formula; space group; case; experiment; method; remark; result
BrPSbTl; R3m; +0.8% equibiaxial strain in (0001); -; PBEsol; -; "density of states within about 0.2 eV of the Fermi energy 0.123 states/eV per atom; total energy per atom referenced to zero strain 0.467 meV/atom; mean in-plane stress σ_∥ (positive = tensile) 0.363 GPa"
CdLuV; I4mm; -; -; r2SCAN; not the ground state; "density of states within about 0.2 eV of the Fermi energy 0.516 states/eV per atom; mean carrier speed at the Fermi energy 2.620 10⁵ m/s; spin polarisation of the electronic states near the Fermi level 2.90 %; largest local magnetic moment (spin contribution) 2.739 Bohr magnetons"
MnZn; Pm-3m; -; Mn0.50Zn0.50 (alloy, β1, CsCl type, Pm-3m): ordered moment = 3.4 μB (for Mn, canted, total Mn moment, neutron diffraction); PBEsol; -; "density of states within about 0.2 eV of the Fermi energy 0.517 states/eV per atom; mean carrier speed at the Fermi energy 3.066 10⁵ m/s; largest local magnetic moment (spin contribution) 2.766 Bohr magnetons"
CsCl-type AlRu; -; -; -; PBEsol; -; "density of states within about 0.2 eV of the Fermi energy 0.790 states/eV per atom; mean carrier speed at the Fermi energy 5.593 10⁵ m/s; Drude plasma energy ħω_p averaged over directions 7.867 eV; orientation-averaged ρλ product 5.531 10⁻¹⁶ Ω m²"
NiPdPt2Si4; Pm; pressure: 12 GPa; -; LDA; -; density of states within about 0.2 eV of the Fermi energy 0.243 states/eV per atom
Rb; Im-3m; -; -; PBEsol; -; "density of states within about 0.2 eV of the Fermi energy 0.891 states/eV per atom; mean carrier speed at the Fermi energy 7.306 10⁵ m/s"
Ba2TiRuO6; P4/mmm; -; -; r²SCAN+rVV10; -; density of states within about 0.2 eV of the Fermi energy 0.143 states/eV per atom
Ba2Te4Zr; I4/mmm; -1.6% equibiaxial strain in (001); -; PBE; doubtful; density of states within about 0.2 eV of the Fermi energy 0.098 states/eV per atom
ClFe2Sb; -; isolated sheet, with the lattice vectors of Fe2AsCl; -; vdW-DF-cx; -; "density of states within about 0.2 eV of the Fermi energy 0.404 states/eV per atom; spin polarisation of the electronic states near the Fermi level 36.28 %; largest local magnetic moment (spin contribution) 2.392 Bohr magnetons"
IrMo; R-3m; +4.5% (0001) biaxial strain, out-of-plane dimension fixed; -; PBEsol; -; "density of states within about 0.2 eV of the Fermi energy 0.880 states/eV per atom; mean carrier speed at the Fermi energy 5.809 10⁵ m/s; total energy per atom referenced to zero strain 126.8 meV/atom; mean in-plane stress σ_∥ (positive = tensile) 27.89 GPa"
Si4TiW2Zr; Pm; +1.5% equibiaxial strain in (001); -; PBEsol; -; density of states within about 0.2 eV of the Fermi energy 0.663 states/eV per atom
Li3SnZn; R3m; -; -; PBEsol; -; density of states within about 0.2 eV of the Fermi energy 0.217 states/eV per atom
CMoNTa; R3m; -; -; LAK; -; "density of states within about 0.2 eV of the Fermi energy 0.346 states/eV per atom; mean carrier speed at the Fermi energy 5.727 10⁵ m/s"
WTiO4; P-6m2; -; -; r2SCAN; doubtful; density of states within about 0.2 eV of the Fermi energy 0.143 states/eV per atom
TaTe4Zr; P-3m1; under uniaxial strain of +1.5% in the [11-20] direction; -; LDA; -; "density of states within about 0.2 eV of the Fermi energy 0.549 states/eV per atom; total energy per atom referenced to zero strain 1.505 meV/atom; uniaxial tensile stress (negative in compression) 1.312 GPa"
CuNiPdSn; F-43m; pressure: 7.5 GPa; -; PBEsol; -; "density of states within about 0.2 eV of the Fermi energy 0.466 states/eV per atom; mean carrier speed at the Fermi energy 7.468 10⁵ m/s"
titanium nitride; -; -; -; WC; -; "density of states within about 0.2 eV of the Fermi energy 0.420 states/eV per atom; mean carrier speed at the Fermi energy 7.110 10⁵ m/s"
ordered Ta0.5Nb0.5Al3; P4/mmm; -; -; WC; -; density of states within about 0.2 eV of the Fermi energy 0.131 states/eV per atom
ordered Zr0.5Ti0.5N; R-3m; -; -; rSCAN; -; "density of states within about 0.2 eV of the Fermi energy 0.393 states/eV per atom; mean carrier speed at the Fermi energy 6.819 10⁵ m/s"
Al4NbNi2Ta; Cm; +1.5% equibiaxial strain in (001); -; PBEsol; -; "density of states within about 0.2 eV of the Fermi energy 0.770 states/eV per atom; total energy per atom referenced to zero strain 2.762 meV/atom; mean in-plane stress σ_∥ (positive = tensile) 1.994 GPa"
Heusler FeCo2In; Fm-3m; -; -; PBE; doubtful; "density of states within about 0.2 eV of the Fermi energy 0.343 states/eV per atom; spin polarisation of the electronic states near the Fermi level 19.25 %"
AlCuRh; Pmmm; -; -; PBEsol; -; density of states within about 0.2 eV of the Fermi energy 0.814 states/eV per atom
SiIn; I-4m2; at 1.5 GPa; -; PBEsol; -; "density of states within about 0.2 eV of the Fermi energy 0.464 states/eV per atom; mean carrier speed at the Fermi energy 10.54 10⁵ m/s"
RuNiSi4; R-3m; -; -; PBE; -; density of states within about 0.2 eV of the Fermi energy 0.347 states/eV per atom
Ti2S2SeTe; P3m1; -; -; r²SCAN+rVV10; -; density of states within about 0.2 eV of the Fermi energy 0.310 states/eV per atom
ordered Ga0.25Al0.75Sb; Pmm2; -; -; LAK; doubtful: the k-mesh, or the interpolation on it, may be too coarse; density of states within about 0.2 eV of the Fermi energy 0.590 states/eV per atom
ordered Si0.5Ge0.5; P63/mmc; -; -; PBEsol; -; density of states within about 0.2 eV of the Fermi energy 0.373 states/eV per atom
SrN2; I4/mmm; -; -; PBEsol; -; "density of states within about 0.2 eV of the Fermi energy 0.489 states/eV per atom; mean carrier speed at the Fermi energy 5.352 10⁵ m/s"
CrMoN2; P-3m1; -2.25% equibiaxial strain in (11-20); -; r2SCAN; doubtful; "density of states within about 0.2 eV of the Fermi energy 0.649 states/eV per atom; mean carrier speed at the Fermi energy 4.430 10⁵ m/s"
gray tin (tin); -; +1.5% equibiaxial strain in (001); -; r²SCAN+SOC; -; density of states within about 0.2 eV of the Fermi energy 0.047 states/eV per atom
Co2GePt2Si3; Pm; -; -; PBEsol; -; density of states within about 0.2 eV of the Fermi energy 0.240 states/eV per atom
CdPbS2; P4/mmm; at 2 GPa; -; PBEsol; -; density of states within about 0.2 eV of the Fermi energy 0.139 states/eV per atom